1. PF₂ on Al/Ni-terminated NiAl(110): RPBE//rev-vdW-DF2 (remark: the same calculation in rev-vdW-DF2 missed its lab check) formation energy E_f with respect to gaseous HF, PH₃ and H₂ -0.84 eV
2. F interstitial in amorphous Ga-Zn-O (Ga:Zn = 1:5), site occupied as fluoride at defect charge -1, Zn cations 2.01, 2.09 and 2.14 Å from F, electron chemical potential at the CBM, ½F₂ reference state: DD-PBE0 (remark: a learned potential made the glass; not checked against measurements; one site in one model) formation energy at charge -1 -3.88 eV
3. interstitial F in a non-crystalline In-Ga-Zn mixed oxide (In:Ga:Zn = 3:1:2 by moles of metal), fluoride site in the -1 state, F–cation distances 1.94 Å (Zn) and 2.18 Å (In), E_F at the CB edge, ref. ½F₂: HSE06 (relaxed in HSE06) (remark: a learned potential made the glass; not checked against measurements; one site in one model) formation energy at charge -1 -2.89 eV
4. substitutional chlorine impurity (Cl_O) in amorphous InGaZnO₄ prepared by melt quenching at 270 K/ps, O site, original bond lengths Ga–O 1.83 Å, Zn–O 2.02 Å, In–O 2.14 and 2.21 Å, E_F at the CBM, referenced to ½Cl₂ and ½O₂: DD-PBE0 (remark: a learned potential made the glass; not checked against measurements; one site in one model; includes a lasting rearrangement of the glass) formation energy at charge -1 3.37 eV
5. CCHCHCCHCO adsorbed on Rh(211): rev-vdW-DF2 (remark: this method missed its lab check) formation energy E_f with respect to gaseous CH₄, H₂O and H₂ 5.74 eV
6. adsorbate cyclo[C(CCH)CCHCHCH] on a NiSi(111) slab with Ni and Si both in the terminating layer: optB88-vdW//rev-vdW-DF2 (remark: the same calculation in rev-vdW-DF2 missed its lab check) formation energy relative to CH₄(g) and H₂(g) 7.72 eV
7. molecular O₂ at an interstitial site in a-In-Zn-O (In:Zn atomic ratio 2:1), at a site beside a void where it rests at charge 0 as a triplet O2 molecule, with O bonded to no metal, and O bonded to Zn at 2.27 Å, Zn at 2.45 Å, Fermi level at the conduction band minimum, against O2 gas: DFT-r2SCAN (remark: a learned potential made the glass; not checked against measurements, and a related check on crystals missed; without dispersion; one site in one model) formation energy at charge 0 0.69 eV, formation energy at charge -2 0.57 eV
8. Al(CH₃)* on Pt(111): r2SCAN+rVV10//rev-vdW-DF2 (remark: the same calculation in rev-vdW-DF2 missed its lab check) E_form (ref. Al(s), CH₄(g), H₂(g)) -2.13 eV
9. CH adsorbed on Ir(111) with an Zn precoverage of 15.5 nm⁻², in-plane cell area 1.03 nm²: rev-vdW-DF2 (remark: this method missed its lab check on clean surfaces) formation energy relative to CH₄(g) and H₂(g) 2.80 eV, coverage-induced change in adsorption energy from the clean surface (positive if weaker) 2.39 eV
10. AlClI₃(ads) on Al₃Ti(110) with Al termination: optB88-vdW//rev-vdW-DF2 (remark: the same calculation in rev-vdW-DF2 missed its lab check; a bond is so stretched that an adsorbate may be little more than its pieces) formation energy w.r.t. Al(s) + HCl(g) + HI(g) + H₂(g) -6.24 eV
11. CH3CHC adsorbed on Co(0001): optB88-vdW//rev-vdW-DF2 (remark: the same calculation in rev-vdW-DF2 missed its lab check) formation energy relative to CH₄(g) and H₂(g) 2.47 eV
12. molecular N₂ trapped interstitially in an amorphous In/Ga/Zn oxide, In:Ga:Zn = 1:3:2, site: beside a void, form at q = 0: N₂ molecule, metal bonds: none on either N, E_C − E_F = 0 eV, reference: N₂(g): HSE06 (relaxed in HSE06) (remark: a learned potential made the glass; not checked against measurements; without dispersion; one site in one model) formation energy at charge 0 1.26 eV
13. Ir(Me-amd) adsorbed on Al/Ir-terminated IrAl(110), Me-amd: N,N'-dimethylacetamidinate: r2SCAN+rVV10//rev-vdW-DF2 (remark: the same calculation in rev-vdW-DF2 missed its lab check) formation energy w.r.t. Ir(s) + CH₄(g) + NH₃(g) + H₂(g) 5.15 eV
14. SiH3 adsorbed on Ru(0001) precovered with 11.8 O per nm², 1.02 nm² cell: optB88-vdW//rev-vdW-DF2 (remark: the same calculation in rev-vdW-DF2 missed its lab check on clean surfaces) formation energy relative to SiH₄(g) and H₂(g) -0.72 eV, coverage-induced change in adsorption energy from the clean surface (positive if weaker) 1.65 eV
15. molecular N₂ trapped interstitially in an amorphous In/Ga/Zn oxide, In:Ga:Zn = 4:2:3, at a site beside a void where it rests at charge 0 as an N2 molecule, with N bonded to Zn at 2.23 Å, and N bonded to Zn at 2.36 Å, Fermi level at the conduction band minimum, against N2 gas: HISS (remark: a learned potential made the glass; not checked against measurements; without dispersion; one site in one model) formation energy at charge 0 1.66 eV
16. N_O defect in a-In-Ga-Zn-O with a cation ratio of In:Ga:Zn = 1:2:1, E_F = E_C, μ = ½E(N₂) and ½E(O₂), site with original d(O–Ga) = 1.85 Å, d(O–Zn) = 1.94 Å, d(O–In) = 2.27 Å: HSE06 (relaxed in HSE06) (remark: a learned potential made the glass; not checked against measurements, and a related check on crystals missed; one site in one model) formation energy at charge +1 5.96 eV, formation energy at charge 0 4.38 eV, formation energy at charge -1 3.74 eV
17. SiH₃SiH₂SiH₂ adsorbate on a Mo/Si-terminated (110) slab of tetragonal MoSi₂: optB88-vdW//rev-vdW-DF2 (remark: the same calculation in rev-vdW-DF2 missed its lab check; a bond is so stretched that an adsorbate may be little more than its pieces) formation energy relative to SiH₄(g) and H₂(g) -2.50 eV
18. CF₃C(O)₂CHC(CF₃)O* on Cu(111): r2SCAN+rVV10//rev-vdW-DF2 (remark: the same calculation in rev-vdW-DF2 missed its lab check) E_f (vs. H₂O(g), CH₄(g), HF(g), H₂(g)) 9.99 eV
19. atomic Al adsorbed on Al/Rh-terminated RhAl(110): optB88-vdW//rev-vdW-DF2 (remark: the same calculation in rev-vdW-DF2 missed its lab check) E_form relative to bulk Al -0.64 eV
20. N vacancy near the interface of SiO₂ on Si₃N₄, 1.1 Å from interface 1 in a-SiO₂, coordinated by 3 Si, E_F at the a-Si₃N₄ VBM, chemical potential referenced to N₂ molecules: DFT-HSE06 (remark: one site in one model; the defect moves or rebonds away from this site; not converged with the cell's size; not checked against measurements) formation energy of the defect with charge q = +1 0.64 eV
21. O-vacancy defect near the Hf₀.₅Zr₀.₅O₂(100) (orthorhombic)/Al₂O₃ (amorphous) interface, 0.0 Å into the amorphous Al2O3 from interface 1, at a site bonded to 2 Al + 1 Hf + 1 Zr, Fermi level at the VBM of orthorhombic Hf0.5Zr0.5O2, against O2 molecules: DFT-HSE06 (remark: one site in one model; not checked against measurements) formation energy of the defect with charge q = +1 1.81 eV, formation energy of the defect with charge q = 0 6.30 eV, formation energy of the defect with charge q = -1 11.59 eV, formation energy of the defect with charge q = -2 17.33 eV
22. adsorbed Mo(c-CCHCHCHCH)(CH₂CHCH₂)(CO)₂ on Mo(110): RPBE//rev-vdW-DF2 (remark: the same calculation in rev-vdW-DF2 missed its lab check) formation energy w.r.t. Mo(s) + CH₄(g) + H₂O(g) + H₂(g) 11.37 eV
23. CH₃CC on the Ru/Si-terminated CsCl-type RuSi(110) surface: rev-vdW-DF2 (remark: this method missed its lab check) formation energy relative to CH₄(g) and H₂(g) 3.54 eV
24. N on O's site in amorphous In-Ga-Zn oxide (In:Ga:Zn = 2:3:1), at an O site originally bonded to Ga at 1.86 Å, Ga at 2.06 Å, In at 2.20 Å, In at 2.23 Å, Fermi level at the conduction band minimum, against ½N2 and ½O2: DD-PBE0 (remark: a learned potential made the glass; not checked against measurements, and a related check on crystals missed; one site in one model) formation energy at charge +1 6.25 eV, formation energy at charge -1 2.97 eV